According to r2SCAN+rVV10, β-W(110)/cubic InP(110) has a shortest distance across of 2.35 Å and an interface dipole of -0.73 eV.
At the r2SCAN+rVV10 level, orthorhombic MgSiN2(120)/rhombohedral Ga3PO7(11-20) shows a shortest distance across of 1.70 Å.
According to r2SCAN+rVV10, tetragonal TiAl3(101)/orthorhombic Sr3GeO(100) has a shortest distance across of 1.82 Å and an interface dipole of 2.12 eV.
According to r2SCAN+rVV10, tetragonal NbP(101)/stannite Cu2CdGeTe4(001) has a shortest distance across of 2.25 Å and an interface dipole of -0.21 eV.